Computed values

NiTaO4 (space group I41md) (gap: HSE06, wavelength: 201, period: 104, width: 31, height: 156) was studied in Meep, on r²SCAN with the gap of HSE06, where its wire grid polarizer contrast ratio at 201 nm equals 36.1 dB and its transmittance of the wire-grid polariser at a wavelength of 201 nm equals 26 %.
KVO2(SO4) (space group P21/c) (gap: own, wavelength: 201, period: 104, width: 31, height: 156) was studied in Meep, on r²SCAN+U, where its wire grid polarizer contrast ratio at 201 nm equals 12.8 dB and its transmittance of the wire-grid polariser at a wavelength of 201 nm equals 39 %.